First-principles data

r2SCAN+rVV10 run on cristobalite-like germanium diselenide (space group No. 122), Pd interstitial (Pd_i) (remark: the spin is unsure; a lower state may be missing) finished: unpaired electrons (charge +2) = 0.0, unpaired electrons (charge +1) = 1, unpaired electrons (charge 0) = 0.0, local moment on the Pd atom (charge +1, in its PAW sphere) = 0.51 μB
r2SCAN+rVV10 run on ordered Mg0.5Zn0.5Se (space group No. 115), Ge dopant on a Zn site (Ge_Zn), atomically ordered alloy finished: unpaired electrons (charge +2) = 0.0, unpaired electrons (charge +1) = 1, unpaired electrons (charge 0) = 0.0, local moment on the Ge atom (charge +1, in its PAW sphere) = 0.17 μB